Simulation summary

formula  symmetry  system  functional  remark  result
the aqueous equilibrium [Ru(CH2N5)(H2O)5]⁺ ⇌ [Ru(CH2N5)(OH)(H2O)4] + H⁺  -  ligand, in any protonation state: 5-aminotetrazolate  DLPNO-CCSD(T)/CBS//B3LYP-D4 plus ωB97M-V/SMD solvation with no outer waters and a literature proton hydration energy  the same calculation in ωB97M-V/SMD missed its lab check; the method's mean absolute error on like measurements is 4.4 log units  negative base-10 logarithm of the acid dissociation constant at 25 °C 11.9
a single Ag adatom on Rh(111) under 1.5% of biaxial compression  -  -  DFT-PBEsol  -  d_min(adatom–Rh) at the lowest-energy adsorption site 2.68 angstrom; had at the global-minimum site (zero at the clean surface's outermost atom) 2.19 angstrom; Bader charge at the most stable site 0.13 e; absolute Hirshfeld spin moment of the adatom at its most stable site 0.00 Bohr magnetons; energy cost of moving from the fcc to the hcp hollow 0.026 eV
amorphous phase of In-Ga-Zn-O with 5:1:6 cation stoichiometry  -  Zn atom (bonded to 4 O at 1.95 to 2.02 Å), defect-free, quenched sample 7  r2SCAN with semicore states  such values missed their lab check; a learned potential made the glass  nuclear quadrupole coupling constant C_Q of ⁶⁷Zn -14.2 MHz
SiCl4* → SiCl3* + Cl* step on Mo3Si(110) with Si termination and 4.4 Cl per nm² preadsorbed  -  1.35 nm² cell  rev-vdW-DF2  DFT didn't follow the whole path  d(Si–Cl) at the transition state for the bond being cleaved 2.14 angstrom; rigid-slab imaginary frequency at the first-order saddle point, given as a positive number 100 cm-1; q_Bader(ads) at the TS -0.20 e; ZPE correction to the forward barrier -0.02 eV
single silver adatom on the germanium (100)-(2×1) surface with one hydrogen atom bonded to every dimer atom  -  -  transition-state theory on r2SCAN+rVV10  this method missed its lab check on barriers; it lies within the top layers, so is no ordinary adatom; may depend on the cell and k-mesh; only a scale, as the barrier is under 3 kT  single-path hopping rate in the most favorable direction at 400 °C 9e+10 s⁻¹
w-AlN  -  calcium dopant on an aluminum site complexed with a lithium dopant on an aluminum site, charge 0, spin 1/2, about C1 symmetry, nucleus: Li with 4 N at 1.87 to 2.04 Å, part of the defect, 2.04 Å from the atom with the most spin  PBEsol on HSE06 geometries  the sign means little, as η is near 1  quadrupole coupling constant χ(⁷Li) 0.38 MHz
Si2N2O  Cmc21  vanadium (V, which isn't a vacancy) on Si's site, charge -1, spin 1, about C1 symmetry, nucleus: Si with 1 O at 1.63 Å and 3 N at 1.67 to 1.74 Å, 3.0 Å from the atom with the most spin  r2SCAN on HSE06 geometries  -  Voronoi spin population of the atom 0.009 electrons
NbN  P-6m2, hexagonal  vacancy-mediated manganese diffusion, on N's site, paired with a vacancy of N  DFT (r2SCAN)  -  QTAIM (Bader) net atomic charge of Mn at the saddle point -0.82 e; μ(Mn) at the transition state 0 Bohr magnetons; relaxation volume ΔV_rel at the transition state 11.8 Å^3; closest Mn-N contact in the saddle-point configuration 2.14 angstrom; closest Mn-Nb contact in the saddle-point configuration 2.21 angstrom
the reaction CH3OH* → CH2OH* + H* on Ir(111) precovered with 1.9 hfac per nm²  -  1.61 nm² cell, hfac: hexafluoroacetylacetonate  harmonic transition-state theory on RPBE//rev-vdW-DF2  any barrier to entering the layer is left out  log10 γ (reaction probability per gas-phase collision with the surface, no blocking by the layer, 300 °C) -15.0
Rh substituting for one Si atom 2.1 Å beneath the Ru/Si-terminated (110) surface of CsCl-type RuSi  -  -  rev-vdW-DF2  this method missed its lab check on pure metals  substitutional formation energy E_form (Rh supplied by solid rhodium, Si removed to solid silicon) 1.95 eV; segregation energy relative to the equivalent site 4.2 Å below the surface (negative if this site is favored) -0.21 eV
rutile GeO2  P4_2/mnm, tetragonal  oxygen-site vacancy complexed with an oxygen-site vacancy, charge +1, spin 1/2, about C2h symmetry, nucleus: O with 3 Ge at 1.86 to 1.97 Å, 1.97 Å from the atom with the most spin, mean of 4 alike  hybrid DFT (HSE06)  -  ¹⁷O isotropic hyperfine coupling constant -51.8 MHz; electron–nuclear dipolar coupling constant T for ¹⁷O (A∥ = A_iso + 2T) -7.18 MHz; ¹⁷O quadrupolar coupling constant CQ 7.34 MHz; asymmetry parameter of the electric-field-gradient (EFG) tensor 0.09; Voronoi spin population of the atom 0.045 electrons; s-projected spin magnetization within the atom's PAW sphere 0.006 electrons
Ni(iPr-amd)2 adsorbed on Al-terminated NiAl(100)  -  iPr-amd: N,N'-diisopropylacetamidinate  rev-vdW-DF2  this method missed its lab check; an adsorbed state has a lower form, perhaps behind a barrier; some starts fell apart, so it may be short-lived  E_ads (negative if bound) -1.11 eV; formation energy relative to Ni(s), CH4(g), NH3(g) and H2(g) 13.88 eV
initially clean Ag(100) after adsorption of 9.0 O atoms per nm²  -  removal of one surface atom as Ag(g), 1.33 nm² cell  r2SCAN+rVV10  not checked against measurements; a rebuilt layer, which a real surface needn't reach; an upper bound  lowest removal energy found among the sites, with any ligands supplied by the surface 3.57 eV
alpha-Al2O3  R-3c, rhombohedral  sodium dopant on an aluminum site, net spin 2 μB at charge +2 and 3 μB at charge +1, in a metastable form at charge +1  hybrid DFT (HSE06)  the spin is unsure  configuration coordinate displacement ΔQ for the +2/+1 transition 2.96 amu^½ Å; maximum atomic displacement between charge states +2 and +1 0.44 angstrom
gas-phase dissociative ionization e⁻ + Se(NH2)(OtBu) → Se(OtBu) + NH2⁺ + 2 e⁻  -  -  CCSD(T)//ωB97X-D3(BJ)  not checked against measurements  thermodynamic energy threshold E_thr at 0 K 13.69 eV
one Ne atom on free-standing graphene with a four-atom hole (one C and its three neighbours)  -  at the transition state for passing through  r2SCAN+rVV10  the spin state depends on the k-mesh  total spin magnetic moment 1 Bohr magnetons
W(110), with half a layer of O in threefold hollows (2×1)  -  Cl atom (in Cl3Ti; bonded to Ti) of the adsorbed product of the step TiCl4 → TiCl3* + Cl*, coverage 0.88 per nm²  r2SCAN ΔSCF on r2SCAN+rVV10 geometries  not checked against measurements; the product may have lower forms  Cl 2p3/2 binding energy shift relative to Cl bonded to Ti in gas-phase TiCl4 (work function of the adsorbate-free surface added) -2.69 eV; Cl 2p3/2 BE shift, initial-state part (adsorbate-free surface WF added, reference: Cl bonded to Ti in gas-phase TiCl4) -0.76 eV; Cl 2p3/2 BE shift due to final-state effects, referenced to Cl bound to Ti in TiCl4 vapor (WF of the adsorbate-free surface added to the BE) -1.93 eV
α-quartz SiO2  -  zirconium dopant on a silicon site complexed with a zirconium dopant on a silicon site, charge +1, spin 1/2, about C1 symmetry, nucleus: Si with 4 O at 1.59 to 1.63 Å, 3.5 Å from the atom with the most spin  DD-PBE0 on HSE06 geometries  -  Voronoi spin population of the atom 0.000 electrons
alpha-GaN  -  silver dopant on a gallium site, charge 0, spin 1, about Cs symmetry, nucleus: Ga with 4 N at 1.94 to 1.95 Å, 1.94 Å from the atom with the most spin, mean of 2 alike, the lower in axial coupling's size of 2 such  PBEsol on HSE06 geometries  the isotropic part lacks core polarization  Fermi contact term for ⁶⁹Ga -23.4 MHz; ⁶⁹Ga anisotropic hyperfine parameter b (A∥ = a + 2b) -0.72 MHz
LaCl3 (10-10)  -  reaction La* + 3 Cl* + 3 Hacnac(g) → La vacancy + La(acnac)3(g) + 3 HCl(g) (acnac = 4-iminopent-2-en-2-olate) at a top La atom (originally bonded to 8 Cl), 1.96 nm² cell  RPBE//r2SCAN+rVV10  r2SCAN+rVV10 missed its lab check on which materials etch  overall reaction energy per atom removed 3.09 eV
amorphous oxide of Ga and Zn in the atomic ratio 1:5  -  O atom (neighbours Zn at 1.87 Å (which has 4 O), Zn at 1.91 Å (4 O), Zn at 2.01 Å (4 O), Zn at 2.02 Å (4 O)), defect-free, quenched sample 6, 1 eV broadening, energy scale calibrated to ZnO's measured peak  r2SCAN with a full core hole  not checked against measurements; a learned potential made the glass  X-ray absorption cross-section σ at O K-edge peak 1 of 2 1.13 Mb; O K-edge absorption cross section at the 2nd of 2 peaks 0.50 Mb
aqueous conversion of [Ba(NO3)(H2O)8]⁺ (capped square antiprismatic, singlet, ligand bound by 1 O) to [Ba(NO3)(H2O)6]⁺ (dodecahedral, singlet, ligand bound by 2 O)  -  balanced by liquid water; ligand, in any protonation state: nitrate  LC-ωPBE-D3(BJ)/SMD//B3LYP-D4 with no outer waters  not checked against measurements  standard Gibbs energy change (ΔG°, 25 °C) -17.5 kJ/mol
amorphous oxide of Ga and Zn in the atomic ratio 5:1  -  O atom (bonded to 2 Ga and 1 Zn; 3.57 Å from the defect) at interstitial H (charge -1; as H on metal; nearest metals Ga at 1.7 Å, Zn at 1.7 Å, Ga at 3.0 Å, Ga at 3.1 Å and Ga at 3.2 Å)  DFT (r2SCAN)  such values missed their lab check; a learned potential made the glass; usually not the lowest form at this charge; includes a lasting rearrangement of the glass  NQCC C_Q for ¹⁷O 4.43 MHz; EFG tensor asymmetry 0.82
a-Ta2O5 slab with a surface OH concentration of 4.7 per nm²  -  reaction O-H* + O-Hf(C5H5)(NMe2)2* → (O)2Hf(C5H5)(NMe2)* + HNMe2 (later ligand exchange; following O-H* + HfCp(NMe2)3 → O-Hf(C5H5)(NMe2)2* + HNMe2; the grafted Hf is bonded to one O of the surface), 1.27 nm² cell  r2SCAN+rVV10  not checked against measurements; one patch of a glass that a learned potential made; the starting surface has a lower form  energy of the separated products relative to the initial state 0.33 eV; reaction energy to separated products at the most favourable site found -0.14 eV; energy of reaction to the adsorbed products, without desorption -0.77 eV; desorption energy of the gas-phase product 1.10 eV
Ge4Se3S  P-1, triclinic  cadmium dopant on a germanium site, an ordered alloy, on the 2i site with 1 S + 2 Se neighbours at a mean 2.53 Å  r2SCAN+rVV10  this charge state isn't settled  Cd–S nearest-neighbour bond length for charge -2 2.73 angstrom; magnitude of the Cd displacement from its lattice site for defect charge -2 0.31 angstrom
baddeleyite-type HfO2  -  fluorine dopant on an oxygen site complexed with a titanium dopant on a hafnium site, charge +1, on the O site with 3 Hf at 2.04 to 2.14 Å  DFT (r2SCAN)  -  Q_O (Bader, single atom at r = 3.0 Å from the defect centre) -1.31 e; Q_O (Bader, single atom at r = 3.1 Å from the defect centre) -1.29 e; Q_Hf (Bader, single atom at r = 3.2 Å from the defect centre) 2.67 e; Q_O (Bader, single atom at r = 3.2 Å from the defect centre) -1.29 e; net Bader charge of one oxygen atom located 3.3 Å from the center of the defect, for the lower-valued of 2 kinds of site there -1.35 e; net Bader charge of one oxygen atom located 3.3 Å from the center of the defect, for the higher-valued of 2 kinds of site there -1.29 e
adsorbate-free β-Si3N4(0001)  -  F atom (bonded to Si of the surface; F-surface Si 1.58 Å) of reacted CF4 (split into CF2 (on N) and 2 × F (on Si)), coverage 0.67 per nm²  r2SCAN on r2SCAN+rVV10 geometries  the surface is metastable, as it has a lower form; other products may be lower  atoms-in-molecules (AIM) charge on F in the ground state -0.84 e; Bader atomic charge q(F) in the core-hole final state, hole charge counted -0.02 e; Bader electron gain ΔN of the adsorbate in response to core ionization (overestimates the transferred charge) 0.20
diamond cubic Si  -  carbon at a substitutional site complexed with carbon at a substitutional site, net spin 0 μB at charge 0 and 1 μB at charge -1  DD-r2SCAN  the spin is unsure; may be a broken-symmetry spin state; the pair isn't bound at some charges; such values missed their lab check  FWHM at 0 K of the luminescence from electron capture by a centre of charge 0 0.10 eV; emission linewidth at 0 K for hole capture by the -1 charge state 0.13 eV
a shorted capacitor of polar (Pca21) HfO2 (001) between Ti-ended TiN(111) electrodes  -  8 cation planes thick, rock-salt TiN strained to fit the film, abrupt single-domain model, polarization counted from cubic fluorite, with 1/2 O removed and 1/2 N added for each outermost cation at its top interface, polarized toward the top interface  PBEsol on r2SCAN+rVV10 geometries  not checked against measurements; a band edge is near the Fermi level in r2SCAN+rVV10, so carriers may spill into the film  normal component of the electric field within the film (negative if directed against the polarisation) -3.3 MV/cm
reaction MoO2(acac)2* → MoO2(acac)* + acac* on Mo(110) precovered with 9.1 NH per nm²  -  1.75 nm² cell, acac: acetylacetonate  harmonic transition-state theory on optB88-vdW//rev-vdW-DF2  the same calculation in rev-vdW-DF2 missed its lab check on clean surfaces' barriers; the layer rearranges into a higher form than its reference, and a lower one may exist; the layer has a lower arrangement that the search missed; the barrier may be too high, as the path starts above the reactants' lowest state; only an estimate, as no saddle converged; may be too fast, as any rise to the separated fragments isn't counted  log10(kf/s⁻¹) at 200 °C -10.4; log10(kf/s⁻¹) at 300 °C -6.1; log10(kf/s⁻¹) at 400 °C -3.0
GaAlAs2 in the P-4m2 structure with 12.5% Cd occupancy of the Al sublattice (1.4×10²¹ cm⁻³)  -  ordered alloy, periodic array of neutral dopants, at the undoped r2SCAN lattice, no spin-orbit coupling  HSE06 on r2SCAN geometries  this method missed its lab check  calculated change in Eg on adding as many holes to the undoped host in jellium -0.009 eV; optical band gap widening (undoped host, same hole concentration, jellium background) 0.376 eV; Drude effective mass of the pure host with as many valence-band holes on a homogeneous negative background 0.494 m0; unscreened plasmon energy of the undoped host at matched hole density in a homogeneous neutralizing background 1.95 eV
zinc-blende InP  F-43m, cubic  phosphorus on the indium site complexed with a tin dopant on an indium site, charge +1, atom: P with 3 P at 2.24 Å, part of the defect  PBEsol ΔSCF on r2SCAN geometries  such values missed their lab check, which had only other elements; one k-point can split like atoms by about 0.3 eV  P 2p core-level shift relative to the perfect crystal 1.70 eV